DFT results

bixbyite Y2O3, interstitial O adjacent to a Ge-on-Y substitution (O_i–Ge_Y), charge 0, spin 1/2, on the Y site with 6 O at a mean 2.28 Å, about C1 symmetry, nucleus: Y with 7 O at 2.17 to 3.03 Å, 2.17 Å from the atom with the most spin / PBEsol on HSE06 geometries (remark: this charge is never the stable one; the isotropic part lacks core polarization) / isotropic hyperfine constant a of yttrium-89 2.86 MHz / anisotropic ⁸⁹Y hyperfine parameter b (A∥ = a + 2b) -0.36 MHz